Computed values

Task: estimate the r2SCAN result for an In atom (bonded to 5 O; to 6 O without the defect; 3.15 Å from the defect) at interstitial H (charge -1; as H on metal; nearest metals Zn at 1.7 Å, In at 1.8 Å, Zn at 2.9 Å, In at 3.2 Å and Ga at 3.3 Å) in underdense amorphous InGaZnO<sub>4</sub> of density 4.75 g/cm³ (remark: such values missed their lab check, which had only other elements; a learned potential made the glass; usually not the lowest form at this charge).
Answer: ¹¹⁵In nuclear quadrupole coupling constant (C_Q) -263 MHz and η<sub>Q</sub> 0.56

Task: estimate the r²SCAN+rVV10 result for the reaction O-H* + TiI4 → O-TiI3* + HI on a-SiO<sub>2</sub> with an OH site density of 4.1 sites/nm² (1.45 nm² supercell) (remark: this method missed its lab check on barriers; a lower path may exist; one patch of a glass that a learned potential made; the slab has a lower form).
Answer: transition-state energy relative to the adsorbed state 0.43 eV and E<sub>TS</sub> relative to the separated reactants -0.35 eV

Q: What does PBEsol on r²SCAN+rVV10 geometries give for a rutile TiO<sub>2</sub>/GeO<sub>2</sub> (101) superlattice (alternating 2 and 1 cation planes, zero stress, space group P21/c, ideal rutile axes) (remark: this method missed its lab check)?
A: The high-frequency dielectric constant along a is 5.96, the electronic dielectric constant ε<sub>∞</sub> along b is 6.13 and the electronic (ion-clamped) permittivity along c is 7.04.

Q: What does rev-vdW-DF2 give for SiCl<sub>4</sub> adsorbed on the TiSi<sub>2</sub> (131) facet terminated by silicon and titanium (C54 structure, a axis shortest, c axis longest)?
A: The vibrational zero-point energy change accompanying adsorption is 0.01 eV, the Bader charge on the adsorbate (net) is -0.12 e, the adsorption-induced work function shift Δφ for a surface area of 1.11 nm² per adsorbate is -0.54 eV and the upper end of the adsorbate's harmonic vibrational spectrum is 606 cm⁻¹.

Q: What does r²SCAN+rVV10 give for the reaction C6H11O* + H* → C6H12O at a full inhibitor layer of 3-hexyne (bound by hexyne + H* → C6H11*; 2.7 per nm²) on a-TiO<sub>2</sub> with an OH site density of 4.1 sites/nm² (1.46 nm² supercell) (remark: one patch of a glass that a learned potential made)?
A: The Bader charge of the reacting Ti atom at the transition state is 2.30 e and the Bader charge of the reacting H atom at the transition state is 0.65 e.

Task: estimate the rev-vdW-DF2//r²SCAN+rVV10 result for the reaction 1/2 H2(g) → H(surface) on clean InP(110) surface after uptake of 10.9 H atoms/nm² (1.47 nm² surface cell) (remark: r2SCAN+rVV10 missed its lab check on metals; a rebuilt layer, which a real surface needn't reach).
Answer: mean differential reaction energy over the range from zero to this coverage -0.03 eV and mean reaction energy between 8.2 nm⁻² and this coverage 0.36 eV

Task: estimate the LAK on r²SCAN geometries result for an In atom (bonded to 5 O; to 4 O without the defect; 2.70 Å from the defect) at interstitial H (charge +1; as a hydroxyl; nearest metals Zn at 2.3 Å, Zn at 2.5 Å, In at 2.7 Å, Zn at 2.7 Å and In at 2.9 Å) in a-In-Zn-O (cation ratio In:Zn = 1:1) (remark: such values missed their lab check, which had only other elements; a learned potential made the glass; includes a lasting rearrangement of the glass; the sign means little, as η is near 1).
Answer: ¹¹⁵In nuclear quadrupole coupling constant (C_Q) -125 MHz

Q: What does ωB97M-V//r²SCAN+rVV10 with a CCSD(T) cluster correction give for the reaction GeH2(g) + H* → GeH3* (insertion in a surface bond) at a surface Si atom on hydrogen-passivated silicon (110) surface (1.25 nm² surface cell) (remark: not checked against measurements)?
A: The forward reaction barrier from the adsorbed state is 0.23 eV, the E<sub>TS</sub> relative to separated reactants is -0.46 eV and the backward reaction barrier is 1.57 eV.

Task: estimate the HSE06 on r²SCAN geometries result for rhombohedral InGaZnO<sub>4</sub> (R3m) with Y substituting for 25% of the Zn (3.1×10²¹ dopants per cm³) (gallium and zinc occupying different crystal layers, neutral dopant superlattice, r2SCAN cell parameters of the undoped host, SOC excluded) (remark: this method missed its lab check).
Answer: ΔE<sub>BM</sub> (pristine host, rigid-band model, equal electron density) 2.012 eV, m*<sub>opt</sub> (undoped host, rigid bands, same electron concentration) 0.637 m_e and unscreened free-carrier plasma energy from rigid filling of the undoped host's conduction bands to the same electron concentration 2.58 eV

Q: What does optB88-vdW//rev-vdW-DF2 give for the surface reaction CH<sub>2</sub>CH* → CH<sub>2</sub>* + CH* on the N termination of ε-phase TaN(10-11) (remark: the same calculation in rev-vdW-DF2 missed its lab check)?
A: The E<sub>a</sub> from the adsorbed reactant is 1.03 eV.

Q: What does optB88-vdW//PBE0-D3(BJ) give for the gas-phase reaction SiBr3Cl → SiBr3 + Cl (remark: not checked against measurements)?
A: The enthalpy change for the reaction at 298 K is 411.5 kJ mol⁻¹.

Q: What does r²SCAN+rVV10 give for the reaction H* + H* → H2(g) (recombinative desorption) at neighbouring atoms of two dimers in one row (Si-H and Si-H) on otherwise clean Si(001)-2×1, with one Ga atom just under the site (2.36 nm² cell) (remark: a bare dimer is flat rather than buckled in some state)?
A: The d(H–H) at the TS (bond formed) is 0.80 angstrom, the transition-state interatomic distance of the Si–H bond broken in the reaction, smaller of two values is 2.27 angstrom, the TS bond length of the longer of the two Si–H bonds that are cleaved is 2.28 angstrom and the lower bound on the imaginary vibrational wavenumber of the transition state is 302 cm⁻¹.

Q: What does RPBE//rev-vdW-DF2 give for CH<sub>3</sub>C(CH<sub>2</sub>)OH* → CH<sub>2</sub>C(CH<sub>2</sub>)OH* + H* on Ni(111)?
A: The E<sub>a</sub> from the adsorbed reactant is 0.88 eV and the energy of the activated complex relative to the reactant in the gas phase is 0.95 eV.

Task: estimate the r²SCAN molecular dynamics result for one impact of a neutral 25 eV F atom on Mo(110) without adsorbates (at normal incidence, aiming point 0.1 Å from the highest Mo atom, line of incidence 0.10 Å from surface Mo and 1.47 Å from Mo at a depth of 2.1 Å, substrate at 0 K) (remark: one trajectory, not a mean).
Answer: deepest penetration of the fluorine projectile beneath the uppermost slab atom (negative if it stays above that atom) -1.13 angstrom, closest approach d<sub>min</sub> of the incident particle to any Mo atom 1.16 angstrom and largest kinetic energy acquired by a recoiling Mo atom of the target 13.35 eV

Q: What does HSE06 + Boltzmann transport with a constant mean free path give for LaNi<sub>2</sub>In [Pmma] (r²SCAN meta-GGA geometry, axes labelled c, a, b from longest to shortest) (remark: the same calculation in r2SCAN missed its lab check)?
A: The 295 K Hall concentration (unsigned, from the mean Hall coefficient) is 4.09 ×10²² cm⁻³ and the Hall mobility μ<sub>H</sub> at 295 K per nanometer of mean free path is 0.854 cm² V⁻¹ s⁻¹.

Task: estimate the r2SCAN result for Au on Pt's site at the top of the slip by 1/6[11-2] on (111) in platinum (Pt) [Fm-3m] (remark: not checked against measurements).
Answer: E<sub>seg</sub> at the site nearest the fault plane, negative for binding -0.073 eV and Δγ per 1% of sites (dilute random solution estimate) -2.8 mJ/m²

Q: What does PBEsol ΔSCF on HSE06 geometries give for the mean line of the regular O atoms inside the amorphous SiO2 in a stack of SiO2 on 4H-SiC(11-20) (remark: one small model of the interface)?
A: The O 1s binding energy relative to the 4H-SiC valence band maximum, calibrated to one measured line is 531.57 eV.

Q: What does RPBE//rev-vdW-DF2 give for the reaction Ir(cod)* → Ir* + cod* on Ir(111) (cod: 1,5-cyclooctadiene) (remark: this method puts whole depositions too far uphill)?
A: The reaction energy with each species adsorbed separately is 2.20 eV.

Task: estimate the r2SCAN result for interstitial Ti in beta-Si3N4 [P63/m] (net spin 1 μB at charge -1 and 0 μB at charge -2) (remark: one charge is never the lowest (negative U); this method missed its lab check).
Answer: double acceptor level (-/2-) above E<sub>v</sub> 4.01 eV and double acceptor level (-/2-) below E<sub>c</sub> 0.98 eV

Q: What does B2GP-PLYP-D3(BJ)//ωB97X-D3(BJ) give for the gas-phase dissociative electron attachment e⁻ + CF → C⁻ + F (remark: not checked against measurements)?
A: The thermodynamic energy threshold E<sub>thr</sub> at 0 K is 4.41 eV.

Q: What does HSE06 give for an aluminum dopant on a tin site in rutile tin dioxide (charge +1, spin 1, about C1 symmetry, nucleus: Al with 6 O at 1.84 to 2.10 Å, part of the defect, 2.09 Å from the atom with the most spin) (remark: the isotropic part lacks core polarization)?
A: The ²⁷Al isotropic hyperfine coupling constant is -12.7 MHz and the axial part b of the aluminum-27 hyperfine interaction (A∥ = A<sub>iso</sub> + 2b) is -0.47 MHz.

Q: What does r²SCAN+rVV10 give for Ti-substituted Pca2₁ ZrO<sub>2</sub>, 6.25% of cation sites ((001)-oriented film at +1% biaxial strain, single Zr<sub>30</sub>Ti<sub>2</sub>O<sub>64</sub> special quasirandom structure) (remark: not checked against measurements)?
A: The a-axis lattice constant is 5.317 angstrom, the unit-cell edge b is 5.091 angstrom and the lattice constant c is 5.044 angstrom.

Q: What does DD-PBE0 give for a-In-Zn-O (In:Zn = 1:2) containing an O_i defect (at a site where it rests at charge 0 as a peroxide ion, with O bonded to In at 2.23 Å, In at 2.32 Å, and O bonded to In at 2.19 Å, In at 2.29 Å, In at 2.41 Å, Fermi level at the conduction band minimum, against ½O2) (remark: a learned potential made the glass; not checked against measurements, and a related check on crystals missed; one site in one model)?
A: The energy required to form the defect in charge state 0 is 0.81 eV and the energy required to form the defect in charge state -2 is -1.22 eV.

Task: estimate the RPBE//rev-vdW-DF2 result for Co(tmeda)(C2H5)Cl adsorbed on Al/Co-terminated CoAl(110) (tmeda: tetramethylethylenediamine) (remark: the same calculation in rev-vdW-DF2 missed its lab check; the program warned about an electronic state; some starts fell apart, so it may be short-lived).
Answer: formation energy referenced to solid Co and gas-phase CH<sub>4</sub>, NH<sub>3</sub>, HCl and H<sub>2</sub> 9.64 eV